First-principles data

We ran MACE-MPA-0 (machine-learned potential) on SrCa₃O₁₂ (C2, #5) and found that its bulk modulus B0 is 72 GPa.

When LaVNiP₂ (I4̄m2, #119) is calculated with PET-OMat-S (machine-learned potential), the bulk modulus B0 is 98 GPa.